{"formula": "La2O3 glass", "case": "boron interstitial (B_{i})", "xc": "HSE06", "remark": "this method failed its lab check; a learned potential made the glass; the carrier often lies away from the defect", "σ[ε(+3/+2)] over sites, level referenced to the VBM [eV]": 0.32, "σ[ε(+2/+1)] over sites, level referenced to the VBM [eV]": 0.20}
{"formula": "amorphous HfSiO4", "case": "interstitial C", "xc": "HSE06", "remark": "this method failed its lab check; a learned potential made the glass", "σ[ε(+3/+2)] over sites, level referenced to the VBM [eV]": 0.48, "σ[ε(+2/+1)] over sites, level referenced to the VBM [eV]": 0.70, "σ[ε(+1/0)] over sites, level referenced to the VBM [eV]": 0.37, "σ[ε(0/-1)] over sites, level referenced to the VBM [eV]": 0.39, "σ[ε(-1/-2)] over sites, level referenced to the VBM [eV]": 0.32, "σ[ε(-2/-3)] over sites, level referenced to the VBM [eV]": 0.72}
{"formula": "Ga2O3 glass", "case": "tellurium at the gallium position (Te_{Ga})", "xc": "HSE06", "remark": "this method failed its lab check; a learned potential made the glass", "σ[ε(+3/+2)] over sites, level referenced to the VBM [eV]": 0.47, "σ[ε(+2/+1)] over sites, level referenced to the VBM [eV]": 0.36, "σ[ε(+3/+1)] over sites, level referenced to the VBM [eV]": 0.40}
{"formula": "amorphous Si3N4", "case": "Pd on Si's site", "xc": "HSE06", "remark": "this method failed its lab check in oxides; a learned potential made the glass; the carrier often lies away from the defect", "σ[ε(+1/0)] over sites, level referenced to the VBM [eV]": 0.30}
{"formula": "LaAlO3 glass", "case": "carbon interstitial (C_{i})", "xc": "HSE06", "remark": "this method failed its lab check; a learned potential made the glass", "σ[ε(+4/+3)] over sites, level referenced to the VBM [eV]": 0.30, "σ[ε(+3/+2)] over sites, level referenced to the VBM [eV]": 0.43, "σ[ε(+2/+1)] over sites, level referenced to the VBM [eV]": 0.32, "σ[ε(0/-1)] over sites, level referenced to the VBM [eV]": 0.26, "σ[ε(-1/-2)] over sites, level referenced to the VBM [eV]": 0.15, "σ[ε(-2/-3)] over sites, level referenced to the VBM [eV]": 0.40}
{"formula": "amorphous SiO2", "case": "N on O's site", "xc": "HSE06", "remark": "this method failed its lab check; a learned potential made the glass; HSE06 spreads holes too much in silica", "σ[ε(+1/0)] over sites, level referenced to the VBM [eV]": 0.20, "σ[ε(0/-1)] over sites, level referenced to the VBM [eV]": 0.14}
{"formula": "HfO2 glass", "case": "magnesium at the hafnium position (Mg_{Hf})", "xc": "HSE06", "remark": "this method failed its lab check; a learned potential made the glass", "σ[ε(-1/-2)] over sites, level referenced to the VBM [eV]": 0.15}
{"formula": "Zr2Al2O7 glass", "case": "boron at the aluminum position (B_{Al})", "xc": "HSE06", "remark": "this method failed its lab check; a learned potential made the glass; the carrier often lies away from the defect", "σ[ε(+1/0)] over sites, level referenced to the VBM [eV]": 0.33, "σ[ε(0/-1)] over sites, level referenced to the VBM [eV]": 0.18}